Computed values

crystal & case & functional & remark & quadrupole coupling C_Q of ⁷¹Ga [MHz] & field-gradient asymmetry η \\
\hline
low-density amorphous InGaZnO$_4$ (5.53 g/cm³) & Ga atom (bonded to 4 O; 3.27 Å from the defect) at interstitial H (charge +1; as a hydroxyl; nearest metals Ga at 2.4 Å, In at 2.7 Å, Ga at 2.8 Å, Zn at 2.9 Å and Ga at 2.9 Å) & DFT (r2SCAN) & such values missed their lab check; a learned potential made the glass & -11.2 & 0.77 \\